Computed values

Q: What does r²SCAN+rVV10 give for an unsupported (0001) slab of corundum-type α-Ga₂O₃ (space group R3̄c) containing 4 cation layers (indices defined for lattice constants 5.0, 5.0, 13.4 Å, nothing adsorbed) (remark: not checked against measurements)?
A: The surface stress component parallel to the 4.99 Å lattice vector (positive = tensile) is -2.97 N/m, the surface stress τ transverse to the 4.99 Å unit-cell edge (τ > 0 tensile) is -2.97 N/m and the shear surface stress abs(f12) (axis 1 along the 4.99 Å lattice vector) is 0.00 N/m.